Computed values

At the r2SCAN+rVV10 level, Zn<sub>4</sub>Al<sub>2</sub>Te<sub>5</sub>(103) surface (space group I4<sub>1</sub>/amd) shows a surface energy γ of 0.57 J m-2.

According to r2SCAN, the (130) face of Fe4 Si2 Tm1 (space group Pnnm) has a surface energy γ of 1.98 J m-2.

According to r2SCAN, the (20-1) surface of Cu2ZnGeTeS3 (space group Cm) (remark: may be polar) has a surface energy γ of 0.46 J m-2.

At the r2SCAN level, K<sub>2</sub>GeH<sub>3</sub>(10-13) surface (space group P3m1) (remark: perhaps lowered by a distortion) shows a surface energy γ of 0.24 J m-2.

According to r2SCAN, the (210) surface of Ba4MgSb3O12 (space group Im-3m) has a surface energy γ of 0.85 J m-2.

According to r2SCAN, the (100) surface of Na3Li3Lu4O9 (space group Cm) has a surface energy γ of 0.73 J m-2.

According to r2SCAN, Zr<sub>8</sub>N<sub>7</sub>(001) surface (space group P4/mmm) has a surface energy γ of 1.57 J m-2.

At the r2SCAN level, MnFe<sub>6</sub>Co<sub>2</sub>(310) surface (space group C2/m) shows a surface energy γ of 2.47 J m-2.

According to r2SCAN, the (11-23) facet of Rb<sub>2</sub>Mo<sub>3</sub>O<sub>9</sub>(TeO<sub>3</sub>) (space group R3) has a surface energy γ of 0.33 J m-2.

According to r2SCAN, Li<sub>3</sub>La<sub>5</sub>Ti<sub>6</sub>Nb<sub>2</sub>O<sub>26</sub>(001) surface (space group P2) (a different cut) (remark: may be polar) has a surface energy γ of 1.28 J m-2.

At the r2SCAN+rVV10 level, Cs<sub>3</sub>AlSb<sub>2</sub>(100) surface (space group P2<sub>1</sub>/c) shows a surface energy γ of 0.19 J m-2.

According to r2SCAN, AcGaO<sub>3</sub>(12-32) surface (space group R-3c) has a surface energy γ of 1.30 J m-2.